| Formula | Case | Method | Remark | Result |
|---|---|---|---|---|
| gas-phase dissociative electron attachment e⁻ + VO(OiPr)2 → VO(OiPr)⁻ + OiPr | - | B2GP-PLYP-D3(BJ)//ωB97X-D3(BJ) | not checked against measurements | thermochemical threshold energy at 0 K 3.46 eV |
| AbC AcB-stacked antiparallel bilayer HfSe₂ | biaxially strained by +4%, stacking written from the bottom layer up, anion sites capitalized | HSE06-D3(BJ) on r²SCAN+rVV10 geometries | not checked against measurements | electrostatic potential step (vacuum above minus below) 24.1 mV |
| t-HfO₂ | Hf-site Er (ErHf) | r²SCAN | - | Bader charge of the Er atom (defect charge -1) 2.22 e |
| amorphous SiO₂ with 4.1 OH/nm² | reaction O-H* + Mo(NtBu)2(NMe2)2 → O-Mo(NtBu)2(NMe2)* + HNMe2 (Mo(NtBu)2(NMe2)2 = bis(tert-butylimido)bis(dimethylamido)molybdenum) at a full inhibitor layer of (dimethylamino)trimethylsilane (bound by SiMe3(NMe2) + H* → SiC3H9* + C2H7N; 2.8 per nm²), 1.45 nm² supercell, gas pressure 10 Pa | transition-state theory on optB88-vdW//r²SCAN+rVV10 | not checked against measurements; one patch of a glass that a learned potential made; the slab has a lower form; with estimated vibrations | Arrhenius activation energy of the reaction from the adsorbed state (250 °C) 2.14 eV; log10 of the rate constant of the reaction from the adsorbed state in s⁻¹ (250 °C) -12.8; log10 of the reverse rate constant in s⁻¹ (250 °C) 11.5; log10 of the reaction probability per collision (250 °C) -23.9 |